* GdSc22CrTe12Se24 (space group Pmm2), (101) surface: r²SCAN+rVV10 surface energy 0.59 J m-2
* Ta$_{2}$MgSrBa$_{2}$O$_{9}$ (space group No. 156): HSE06 calculated direct gap E$_{g}$^dir 5.10 eV
* Nb$_{5}$TaK$_{6}$O$_{18}$ (space group No. 25): r²SCAN ΔE$_{f}$ -2.80 eV atom⁻¹
* Ga3AsSe3 (space group Pc): the study of doping limits (r²SCAN+rVV10, against HSE06's band edges) lowest Fermi level attainable by p-type doping, referenced to the VBM 0.28 eV, CBM energy minus n-type Fermi-level pinning energy 0.27 eV, lesser of the p-type doping limit above E$_{V}$ and the n-type doping limit below E$_{C}$ 0.27 eV